Computed values

Q: What does r2SCAN+rVV10 give for Fm-3m CaTe(100) on Fm-3m SrSe(100)?
A: The ideal work of separation is 0.940 J m⁻², the minimum interfacial distance is 3.04 Å and the interface dipole potential is 0.952 eV.

Task: estimate the r2SCAN+rVV10 result for the tetragonal ZrO2 (100)/cubic BN (110) interface.
Answer: ideal work of separation 2.44 J m⁻², minimum interfacial distance 1.53 Å and interface dipole potential -2.71 eV

Task: estimate the r2SCAN+rVV10 result for the cubic Xe (100)/tetragonal K2PdCl4 (001) interface.
Answer: ideal work of separation 0.116 J m⁻², minimum interfacial distance 3.55 Å and interface dipole potential 0.325 eV

Task: estimate the r2SCAN+rVV10 result for the hexagonal NbN (10-10)/4H SiC (10-10) interface (remark: this method failed a lab check: work of separation).
Answer: ideal work of separation 1.79 J m⁻²

Q: What does r2SCAN+rVV10 give for the cubic YAg (110)/cubic NdHg (110) interface?
A: The ideal work of separation is 1.85 J m⁻², the minimum interfacial distance is 2.88 Å and the work function of the film minus that of the substrate is -0.0360 eV.

Q: What does r2SCAN+rVV10 give for the cubic ZnTe (110)/cubic CsF (110) interface, fit 3?
A: The ideal work of separation is 0.503 J m⁻², the minimum interfacial distance is 2.03 Å and the interface dipole potential is 3.59 eV.

Q: What does r2SCAN+rVV10 give for the cubic KBr (100)/cubic MgTe2 (100) interface?
A: The ideal work of separation is 0.189 J m⁻², the minimum interfacial distance is 3.63 Å and the interface dipole potential is -0.471 eV.

Q: What does r2SCAN+rVV10 give for the trigonal MgCl2 (0001)/tetragonal LaOF (101) interface?
A: The ideal work of separation is 0.222 J m⁻², the minimum interfacial distance is 3.03 Å and the interface dipole potential is -0.204 eV.

Q: What does r2SCAN+rVV10 give for the tetragonal ZrSiO4 (100)/rhombohedral KErS2 (0001) interface?
A: The ideal work of separation is 0.228 J m⁻², the minimum interfacial distance is 2.84 Å and the interface dipole potential is 1.25 eV.

Q: What does r2SCAN+rVV10 give for Pm-3m KMgF3(100) on I4mm BaSrTi2O6(110) [perovskite (100)]?
A: The ideal work of separation is 1.87 J m⁻², the minimum interfacial distance is 2.00 Å and the interface dipole potential is 1.31 eV.

Q: What does r2SCAN+rVV10 give for the cubic FeCo (110)/cubic ZnSe (110) interface (remark: this method failed a lab check: work of separation)?
A: The ideal work of separation is 1.77 J m⁻².

Task: estimate the r2SCAN+rVV10 result for the cubic MgS (100)/hexagonal BN (0001) interface.
Answer: ideal work of separation 0.317 J m⁻², minimum interfacial distance 3.49 Å and interface dipole potential 0.236 eV

Task: estimate the r2SCAN+rVV10 result for Pd(111) on Sr-ended SrHfO3(010) (orthorhombic perovskite structure) (remark: this method failed a lab check: a work of adhesion's change between two substrates).
Answer: ideal work of separation 1.16 J m⁻², metal–substrate work of adhesion Wa (not exceeding 2σ_metal) 1.16 J m⁻² and Young–Dupré contact angle 113 degrees

Q: What does r2SCAN+rVV10 give for the cubic BaMoO3 (100)/orthorhombic IrSi (011) interface, fit 2?
A: The ideal work of separation is 2.32 J m⁻², the minimum interfacial distance is 1.68 Å and the work function of the film minus that of the substrate is -1.56 eV.

Q: What does r2SCAN+rVV10 give for the cubic PbS (100)/cubic CsF (100) interface, fit 2?
A: The ideal work of separation is 0.295 J m⁻², the minimum interfacial distance is 2.37 Å and the interface dipole potential is 1.06 eV.

Task: estimate the r2SCAN+rVV10 result for the tetragonal Ba2Nb5O9 (001)/cubic CaSe (100) interface (remark: this method failed a lab check: work of separation).
Answer: ideal work of separation 1.47 J m⁻²